Calculated properties

Calculations on Ge6H22N2O6P2 [P21/c] with TASK (remark: doubtful) yield a hole effective mass m_h* harmonically averaged over directions of 3.676 m0.
With DFT-PBEsol, we obtain for Li2ZnSnS4 [P-42c] a hole effective mass m_h* harmonically averaged over directions of 0.563 m0.